DFT results

We ran GFN1-xTB (tight binding) on 4H-SiC (initial structure: P63mc, variant 1) and found that its energy relative to the R3m structure is 9.05 meV/atom.